Calculated properties

Hf3Si in Cmcm, no spin by DFT-r2SCAN → average volume per atom 20 Å³ per atom
Au2WO4 in #2 by DFT-r2SCAN → average volume per atom 15 Å³ per atom
CaMn4Al8 in #139 by DFT-r2SCAN → average volume per atom 16 Å³ per atom
Sc3GaC in #221 by DFT-r2SCAN → average volume per atom 18 Å³ per atom
V12Ni in #166 by revTPSS → average volume per atom 13 Å³ per atom
Ta2Ni3Ru3 in #187 by DFT-r2SCAN → average volume per atom 13 Å³ per atom
La8MgAl7O24 in #221 by DFT-r2SCAN → average volume per atom 11 Å³ per atom
SnGeF6 in I4/mcm, no spin by r²SCAN0 → average volume per atom 18 Å³ per atom